Q: What does PBEsol give for In5AsP2SO2 in Pmm2 (remark: doubtful: the cell and its end members may not have kept one structure)?
A: The mixing energy relative to In5As3SO2 and In5P3SO2 in the Pmm2 structure is 0.633 meV/atom.

Task: estimate the PBEsol result for In5As2PSO2 in Pmm2 (remark: doubtful: the cell and its end members may not have kept one structure).
Answer: mixing energy relative to In5As3SO2 and In5P3SO2 in the Pmm2 structure 2.012 meV/atom